Calculated properties

According to HSE06, interstitial O near the interface of amorphous HfO2 on amorphous In2O3 (3.1 Å into the amorphous HfO2 from interface 1, bonded to 3 Hf at charge 0, bonded to 3 Hf at charge -2) (remark: one site in one model; one charge is only metastable; includes a wider rearrangement of the stack; the defect moves or rebonds away from this site; not converged with the cell's size; its depth differs with its charge; this method missed its lab check) has a transition level above valence band of amorphous In2O3 (0/-1) of 2.28 eV, a transition level below conduction band of amorphous In2O3 (0/-1) of -0.25 eV, a transition level above valence band of amorphous HfO2 (0/-1) of 2.55 eV and a transition level below conduction band of amorphous HfO2 (0/-1) of 3.00 eV.